When an O atom (bonded to 2 O) of intact adsorbed O3 on bare, unpassivated (001) surface of the monoclinic polymorph of HfO₂ (surface coverage 0.95 nm⁻²) is calculated with r²SCAN ΔSCF on r²SCAN+rVV10 geometries (remark: its lab check passed, but had no case like this; the surface is metastable, as it has a lower form; at best metastable, as a reacted form is lower; a bond of the surface opens; less sure, as electrons probably drifted into a level that the hole pulls down), the O 1s core-level binding energy (CLBE, from the surface's pre-adsorption vacuum level, aligned to one measured peak) is 540.56 eV, the O 1s CLS relative to the substrate component is 4.51 eV and the final-state term of ΔEB(O 1s) relative to the substrate peak is 0.35 eV. We ran r²SCAN ΔSCF on r²SCAN+rVV10 geometries on an O atom (in HO2; bonded to H and O, and to Ti of the surface; donating an H bond to O) of the adsorbed product of the step OH* + H2O2 → OOH* + H2O on hydroxylated anatase TiO2(001), with 4.7 terminal OH per nm² (coverage 0.78 per nm²) (remark: the real surface's full reconstruction is left out; the product may have lower forms; less sure, as electrons probably drifted into a level that the hole pulls down) and found that its O 1s core-level binding energy (CLBE, from the surface's pre-adsorption vacuum level, aligned to one measured peak) is 539.20 eV, its O 1s CLS relative to the substrate component is 3.55 eV and its final-state term of ΔEB(O 1s) relative to the substrate peak is 1.20 eV. When a surface O atom (bonded to Si, and to Ga of the adsorbate; 0.3 Å below the adsorbate-free surface's top heavy atom) beside the adsorbed product of the step O-GaMe2* + O3 → O-GaMe(OOOMe)* (earlier: GaMe3 binds at O-H and loses Me as CH4) on (101) surface of α-cristobalite SiO₂ with a single-silanol density of 4.9 nm⁻² (surface coverage 0.61 nm⁻²) is calculated with r²SCAN ΔSCF on r²SCAN+rVV10 geometries (remark: its lab check passed, but had no case like this; the product may have lower forms), the O 1s core-level binding energy (CLBE, from the surface's pre-adsorption vacuum level, aligned to one measured peak) is 536.61 eV, the O 1s CLS relative to the substrate component is -1.36 eV, the O 1s core-level shift excluding final-state screening, relative to the same line of the substrate is -0.95 eV and the final-state term of ΔEB(O 1s) relative to the substrate peak is -0.41 eV. We ran HSE06 ΔSCF on r²SCAN+rVV10 geometries on a surface O atom (bonded to O and 5 La; 3.5 Å below the adsorbate-free surface's top heavy atom) beside reacted ClF3 (split into ClF2 (on La) and F (on La)) on hydroxyl-covered hexagonal La₂O₃(0001) bearing 10.0 OH groups per square nanometer (surface coverage 0.83 nm⁻²) (remark: its lab check passed, but had no case like this; one of several forms of this termination; the surface is metastable, as it has a lower form; other products may be lower; a little less sure, as it converged slowly) and found that its O 1s core-level binding energy (CLBE, from the surface's pre-adsorption vacuum level, aligned to one measured peak) is 535.16 eV.